{"compound": "CaAuAsO4", "space_group": "Cmcm, No. 63", "method": "DD-r2SCANH with spin-orbit coupling", "excess of the least direct gap over the band gap by DD-r2SCANH [eV]": 1.04}
{"compound": "Li2PbSiO4", "space_group": "Pmn21, No. 31", "method": "DD-r2SCANH with spin-orbit coupling", "excess of the least direct gap over the band gap by DD-r2SCANH [eV]": 0.07}
{"compound": "Cs2Sn2O3", "space_group": "R3m, No. 160", "method": "DD-r2SCANH with spin-orbit coupling", "excess of the least direct gap over the band gap by DD-r2SCANH [eV]": 0.22}
{"compound": "TlBa2VO6", "space_group": "Fm-3m, No. 225", "method": "DD-r2SCANH with spin-orbit coupling", "excess of the least direct gap over the band gap by DD-r2SCANH [eV]": 0.17}
{"compound": "Li2HgO2", "space_group": "I4/mmm", "method": "DD-r2SCANH with spin-orbit coupling", "excess of the least direct gap over the band gap by DD-r2SCANH [eV]": 0.04}
{"compound": "normal spinel dimagnesium titanate", "space_group": "Fd-3m, No. 227", "method": "DD-r2SCANH", "excess of the least direct gap over the band gap by DD-r2SCANH [eV]": 0.00}
{"compound": "YHSe", "space_group": "P63/mmc, No. 194", "method": "DD-r2SCANH with spin-orbit coupling", "excess of the least direct gap over the band gap by DD-r2SCANH [eV]": 0.00}
{"compound": "YAlSe3", "space_group": "Pm, No. 6", "method": "DD-r2SCANH with spin-orbit coupling", "excess of the least direct gap over the band gap by DD-r2SCANH [eV]": 0.03}
{"compound": "silver tetrafluoroaurate", "space_group": "I4/mcm, No. 140", "method": "DD-r2SCANH with spin-orbit coupling", "excess of the least direct gap over the band gap by DD-r2SCANH [eV]": 0.00}
{"compound": "RbTlSe", "space_group": "P21/m, No. 11", "method": "DD-r2SCANH with spin-orbit coupling", "excess of the least direct gap over the band gap by DD-r2SCANH [eV]": 0.31}
{"compound": "KPb2Ta3O10", "space_group": "P4/mmm, No. 123", "method": "DD-r2SCANH with spin-orbit coupling", "excess of the least direct gap over the band gap by DD-r2SCANH [eV]": 0.98}
{"compound": "orthorhombic bismuth orthotantalate", "method": "DD-r2SCANH with spin-orbit coupling", "excess of the least direct gap over the band gap by DD-r2SCANH [eV]": 0.00}
{"compound": "CsCaICl2", "space_group": "I4/mcm, No. 140", "method": "DD-r2SCANH with spin-orbit coupling", "excess of the least direct gap over the band gap by DD-r2SCANH [eV]": 0.00}
{"compound": "NaLiZnO2", "space_group": "P3m1, No. 156", "method": "DD-r2SCANH with spin-orbit coupling", "excess of the least direct gap over the band gap by DD-r2SCANH [eV]": 0.00}
{"compound": "PbHgP2Se6", "space_group": "P21, No. 4", "method": "DD-r2SCANH with spin-orbit coupling", "excess of the least direct gap over the band gap by DD-r2SCANH [eV]": 0.06}
{"compound": "Pt3Sn2Se6", "space_group": "P3m1, No. 156", "method": "DD-r2SCANH with spin-orbit coupling", "excess of the least direct gap over the band gap by DD-r2SCANH [eV]": 0.00}